{"compound": "TaVW2", "space_group": "P2/m", "method": "DFT-PBEsol", "remark": "without LO-TO splitting", "ω_max(Γ) [cm-1]": 276}
{"compound": "ordered Al0.5In0.5GaS2Se", "space_group": "P1", "method": "hybrid DFT (HSE06)", "unit-cell parameter a [Å]": 6.666, "b-axis lattice constant [Å]": 6.684, "c-axis lattice parameter [Å]": 6.757, "volumetric mass density [g/cc]": 3.864, "average nearest-neighbor distance ⟨dNN⟩ [Å]": 2.328, "d_min(Se–first shell) [Å]": 2.320}
{"compound": "Ag5In", "space_group": "P-62m", "method": "MACE-MPA-0 (machine-learned potential)", "B0 [GPa]": 70}
{"compound": "TaPdS2", "space_group": "P-6m2", "method": "DFT-PBEsol", "resistivity ρ at 300 K [micro-ohm cm]": 69.9}
{"compound": "Y2Ru2Zn", "space_group": "Immm", "method": "DFT-PBEsol", "remark": "without LO-TO splitting", "ω_max(Γ) [cm-1]": 223}
{"compound": "Sr2SeH2", "space_group": "I4/mmm", "system": "constrained to the Sr2TeH2 lattice", "method": "DFT-PBEsol", "calculated bandgap [eV]": 2.14}
{"compound": "β-SiC", "system": "+1% equibiaxial strain in (111)", "method": "CAM-B3LYP", "calculated minimum direct band gap [eV]": 9.040, "strain energy [meV/atom]": 3.829, "average in-plane normal stress (+ tensile, − compressive) [GPa]": 6.120, "expt.": "unstrained SiC (cubic, F-43m): smallest direct gap = 6.0 eV (300 K)"}
{"compound": "NaBaScWO6", "space_group": "F-43m", "method": "hybrid DFT (HSE06)", "calculated bandgap [eV]": 3.76}
{"compound": "Ba3P6N8O6", "space_group": "P-3", "method": "DD-RSH-CAM+SOC", "calculated bandgap [eV]": 7.49}
{"compound": "FeCo4Al3", "space_group": "P4/mmm", "method": "HSE12s", "magnetic moment [Bohr magnetons per atom]": 1.27}
{"compound": "CdLaLuSiO6", "space_group": "R3", "method": "DFT (r2SCAN)", "volumetric mass density [g/cc]": 7.658, "average nearest-neighbor distance ⟨dNN⟩ [Å]": 1.943, "unit-cell parameter a [Å]": 5.613, "c-axis lattice parameter [Å]": 13.12, "average distance from the Cd site to its 6 nearest neighbors [Å]": 2.274}
{"compound": "Cu3VS2Te2", "space_group": "Cmm2", "method": "DFT (LDA)", "remark": "doubtful", "CBM effective mass [m₀]": 1.31}
{"compound": "ZnNi2Cu3", "space_group": "P6/mmm", "system": "on the lattice of MgNi2Cu3", "method": "HSE12s", "remark": "doubtful: the k-mesh, or the interpolation on it, may be too coarse", "D(E) averaged from about 0.2 eV below to about 0.2 eV above EF [states/eV per atom]": 0.257}
{"compound": "V5RuSi2", "space_group": "P-4m2", "method": "hybrid DFT (HSE06)", "calculated bandgap [eV]": 0.00}
{"compound": "K2SrMg2S4", "space_group": "C2/m", "method": "DFT (r2SCAN)", "CBM effective mass [m₀]": 0.34}
{"compound": "MnNiCu2", "space_group": "I4/mmm", "method": "PBEsol+SOC", "calculated bandgap [eV]": 0.00}
{"compound": "PoGa2Te4", "space_group": "I4/m", "method": "DFT-PBEsol", "Debye temperature from elastic wave velocities [K]": 176.7}
{"compound": "TiMoSi", "space_group": "Ima2", "method": "PET-MAD-S 1.6 (machine-learned potential)", "Voigt–Reuss–Hill shear modulus [GPa]": 115.2, "E_VRH [GPa]": 281.1, "max. Γ phonon freq. (computed cell) [cm-1]": 426.6, "ΔH_mix relative to Ti2Si (I4/mcm) and Mo2Si (I4/mcm) [meV/atom]": -74.18, "VRH Poisson's ratio": 0.220, "vL (polycrystal) [km s⁻¹]": 7.053}
{"compound": "ordered Sn3.5Ge1.5Pb", "space_group": "P3m1", "method": "DFT-PBEsol", "D(E) averaged from about 0.4 eV below to about 0.4 eV above EF [states/eV per atom]": 0.159, "Voigt–Reuss–Hill shear modulus [GPa]": 20.52, "E_VRH [GPa]": 53.08, "elastic constant C11 [GPa]": 72.69, "elastic constant C12 [GPa]": 27.96, "elastic constant C13 [GPa]": 26.66}
{"compound": "PdAu2Sn4", "space_group": "R-3m", "system": "uniaxially strained by +3% along [0001], zero transverse strain", "method": "MVS", "D(E) averaged from about 0.2 eV below to about 0.2 eV above EF [states/eV per atom]": 0.385}
{"compound": "Pb2WO5", "space_group": "C2/c", "method": "MACE-MPA-0 (machine-learned potential)", "B0 [GPa]": 75}
{"compound": "ordered Zn0.25Cd0.5Hg0.25Se", "space_group": "Pmm2", "method": "GLLB-SC", "CBM effective mass [m₀]": 0.06}
{"compound": "ordered Mg0.25Zn0.75O", "space_group": "I4/mmm", "method": "hybrid DFT (HSE06)", "remark": "doubtful: it includes the strain energy of another functional's geometry", "formation enthalpy [eV atom⁻¹]": -1.79}
{"compound": "K2NaH2F", "space_group": "Cm", "system": "-2.4% equibiaxial strain in (001)", "method": "DFT-PBEsol", "V/N [A^3/atom]": 17.6}